DFT results

Q: What does B2GP-PLYP-D3(BJ)//ωB97X-D3(BJ) give for the ionizing collision of an electron with a free AuCl(PF3) molecule producing Au(PF3) + Cl⁺ + 2e (remark: not checked against measurements)?
A: The thermochemical threshold at 0 K is 17.39 eV.

Q: What does PBE0-D3(BJ)//ωB97X-D3(BJ) give for the gas-phase dissociative electron attachment e⁻ + In(NMe2)3 → In(NMe2)2 + NMe2⁻ (remark: not checked against measurements)?
A: The thermochemical threshold at 0 K is 1.74 eV.

Q: What does ωB97M-V//ωB97X-D3(BJ) give for the gas-phase dissociative electron attachment e⁻ + PMe2(iPr) → PMe2⁻ + iPr (remark: not checked against measurements)?
A: The thermochemical threshold at 0 K is 2.32 eV.

Q: What does ωB97M-V//ωB97X-D3(BJ) give for the electron-induced heterolytic dissociation InH3(C2H4) → InH3⁻ + C2H4⁺ in the gas phase (remark: not checked against measurements)?
A: The thermochemical threshold at 0 K is 10.05 eV.

Q: What does CCSD(T)//ωB97X-D3(BJ) give for electron ionization of gaseous CuF(OH) with neutral loss of CuF to leave OH⁺ and 2 free electrons (remark: not checked against measurements)?
A: The thermochemical threshold at 0 K is 15.72 eV.

Task: estimate the ωB97M-V//ωB97X-D3(BJ) result for the gas-phase dissociative ionization e⁻ + CF4 → CF3⁺ + F + 2 e⁻.
Answer: thermochemical threshold at 0 K 14.51 eV

Q: What does B2GP-PLYP-D3(BJ)//ωB97X-D3(BJ) give for the gas-phase dissociative ionization e⁻ + SiMeBr3 → SiBr3 + CH3⁺ + 2 e⁻ (remark: not checked against measurements)?
A: The thermochemical threshold at 0 K is 13.52 eV.

Task: estimate the r2SCAN-D4//ωB97X-D3(BJ) result for the electron-induced heterolytic cleavage SnClI → SnI⁺ + Cl⁻ in the gas phase (remark: not checked against measurements).
Answer: thermochemical threshold at 0 K 7.35 eV

Task: estimate the CCSD(T)//ωB97X-D3(BJ) result for the gas-phase dissociative ionization e⁻ + CBr2I → CBr2⁺ + I + 2 e⁻ (remark: not checked against measurements).
Answer: thermochemical threshold at 0 K 10.48 eV

Q: What does ωB97M-V//ωB97X-D3(BJ) give for electron ionization of gaseous WO(OH)2 with neutral loss of WO(OH) to leave OH⁺ and 2 free electrons (remark: not checked against measurements)?
A: The thermochemical threshold at 0 K is 18.34 eV.

Q: What does ωB97M-V//ωB97X-D3(BJ) give for the electron-induced heterolytic cleavage TiCl(OH) → Ti(OH)⁺ + Cl⁻ in the gas phase (remark: not checked against measurements)?
A: The thermochemical threshold at 0 K is 7.96 eV.

Task: estimate the r2SCAN-D4//ωB97X-D3(BJ) result for the loss of O⁻ from WO(OH) on gas-phase electron attachment to leave neutral W(OH) (remark: not checked against measurements; a ground state's spin is unsure).
Answer: thermochemical threshold at 0 K 6.66 eV

Q: What does PBE0-D3(BJ)//ωB97X-D3(BJ) give for the gas-phase electron-impact dissociative ionization e + GeH3(SH) → GeH3⁺ + SH + 2e (remark: not checked against measurements)?
A: The thermochemical threshold at 0 K is 11.28 eV.

Task: estimate the PBE0-D3(BJ)//ωB97X-D3(BJ) result for the gas-phase dissociative ionization e⁻ + SiMe(OH)3 → SiMe(OH)2⁺ + OH + 2 e⁻ (remark: not checked against measurements).
Answer: thermochemical threshold at 0 K 11.96 eV

Task: estimate the B2GP-PLYP-D3(BJ)//ωB97X-D3(BJ) result for the gas-phase electron-impact dissociative ionization e + In(SiCl3)Cl2 → InCl2⁺ + SiCl3 + 2e (remark: not checked against measurements).
Answer: thermochemical threshold at 0 K 10.68 eV

Task: estimate the CCSD(T)//ωB97X-D3(BJ) result for the loss of I⁻ from SiF2BrI on gas-phase electron attachment to leave neutral SiF2Br (remark: not checked against measurements).
Answer: thermochemical threshold at 0 K 0.28 eV

Q: What does r2SCAN-D4//ωB97X-D3(BJ) give for the gas-phase dissociative electron attachment e⁻ + NHBr → NBr⁻ (as loosely held pieces) + H (remark: not checked against measurements)?
A: The thermochemical threshold at 0 K is 2.15 eV.

Q: What does PBE0-D3(BJ)//ωB97X-D3(BJ) give for the gas-phase ion-pair formation e⁻ + AlF3(thf) → AlF3⁻ + THF⁺ + e⁻ (thf: tetrahydrofuran) (remark: not checked against measurements)?
A: The thermochemical threshold at 0 K is 9.62 eV.

Task: estimate the B2GP-PLYP-D3(BJ)//ωB97X-D3(BJ) result for the gas-phase dissociative electron attachment e⁻ + ZrF2(OH) → ZrF(OH)⁻ + F (remark: not checked against measurements).
Answer: thermochemical threshold at 0 K 6.13 eV

Q: What does ωB97M-V//ωB97X-D3(BJ) give for the loss of F⁻ from (SiF3)2O on gas-phase electron attachment to leave neutral SiF3OSiF2 (parent molecule: hexafluorodisiloxane) (remark: not checked against measurements)?
A: The thermochemical threshold at 0 K is 3.71 eV.

Q: What does ωB97M-V//ωB97X-D3(BJ) give for the gas-phase ion-pair formation e⁻ + SiF(OMe)3 → SiF(OMe)2⁺ + OCH3⁻ + e⁻ (remark: not checked against measurements)?
A: The thermochemical threshold at 0 K is 10.65 eV.

Q: What does PBE0-D3(BJ)//ωB97X-D3(BJ) give for the gas-phase ion-pair formation e⁻ + AlH3(OMe2) → AlH2(OMe2)⁺ + H⁻ + e⁻ (remark: not checked against measurements)?
A: The thermochemical threshold at 0 K is 8.28 eV.

Q: What does PBE0-D3(BJ)//ωB97X-D3(BJ) give for the gas-phase dissociative electron attachment e⁻ + WCp(CO)2 → W(CO)2 + Cp⁻ (remark: not checked against measurements; a ground state's spin is unsure)?
A: The thermochemical threshold at 0 K is 3.10 eV.

Q: What does r2SCAN-D4//ωB97X-D3(BJ) give for the gas-phase dissociative electron attachment e⁻ + AlMe(NMe3) → Al(NMe3) + CH3⁻ (remark: not checked against measurements)?
A: The thermochemical threshold at 0 K is 2.84 eV.

Q: What does B2GP-PLYP-D3(BJ)//ωB97X-D3(BJ) give for the gas-phase dissociative electron attachment e⁻ + c-C4H3F5 → C4H2F5⁻ (SMILES FC1[CH]C(F)(F)C1(F)F) + H (parent molecule: 1,1,2,2,3-pentafluorocyclobutane) (remark: not checked against measurements)?
A: The thermochemical threshold at 0 K is 1.66 eV.

Q: What does r2SCAN-D4//ωB97X-D3(BJ) give for the gas-phase dissociative ionization e⁻ + Ru(acac)(CO)2 → Ru(acac)(CO) + CO⁺ + 2 e⁻ (acac: acetylacetonato) (remark: not checked against measurements)?
A: The thermochemical threshold at 0 K is 16.45 eV.

Q: What does CCSD(T)//ωB97X-D3(BJ) give for the gas-phase dissociative electron attachment e⁻ + IrCl3(NH2) → IrCl2(NH2) + Cl⁻ (remark: not checked against measurements)?
A: The thermochemical threshold at 0 K is -1.20 eV.

Task: estimate the ωB97M-V//ωB97X-D3(BJ) result for the gas-phase dissociative ionization e⁻ + HfEtCl → HfEt + Cl⁺ + 2 e⁻ (remark: not checked against measurements; the spin-orbit correction may lower a closed shell slightly too much).
Answer: thermochemical threshold at 0 K 18.26 eV

Q: What does r2SCAN-D4//ωB97X-D3(BJ) give for the gas-phase dissociative ionization e⁻ + SiPhCl2 → SiCl2⁺ + Ph + 2 e⁻ (remark: not checked against measurements)?
A: The thermochemical threshold at 0 K is 11.88 eV.

Task: estimate the B2GP-PLYP-D3(BJ)//ωB97X-D3(BJ) result for electron ionization of gaseous Si(CF3)Cl3 with neutral loss of SiCl3 to leave CF3⁺ and 2 free electrons (remark: not checked against measurements).
Answer: thermochemical threshold at 0 K 12.59 eV

Task: estimate the ωB97M-V//ωB97X-D3(BJ) result for the gas-phase dissociative ionization e⁻ + NiO(OH) → NiO + OH⁺ + 2 e⁻ (remark: not checked against measurements).
Answer: thermochemical threshold at 0 K 16.46 eV

Q: What does B2GP-PLYP-D3(BJ)//ωB97X-D3(BJ) give for the gas-phase dissociative electron attachment e⁻ + InHFCl → InHCl + F⁻ (remark: not checked against measurements)?
A: The thermochemical threshold at 0 K is 1.38 eV.